Calculated properties

monoclinic As<sub>2</sub>CuGaSe<sub>2</sub> (Cm, No. 8) was studied in r2SCAN, where its bulk modulus equals 54 GPa. cubic SrCu<sub>3</sub>O<sub>4</sub> (strontium copper oxide) (Pm-3n, No. 223) was studied in r²SCAN+U, where its bulk modulus equals 153 GPa. rhombohedral GeIr<sub>3</sub>O<sub>12</sub>Rb<sub>2</sub> (R-3m, No. 166) was studied in r2SCAN, where its bulk modulus equals 129 GPa. Within r2SCAN, trigonal GaN<sub>5</sub>NaScZr<sub>2</sub> (P3m1, No. 156) is found to have a bulk modulus of 155 GPa.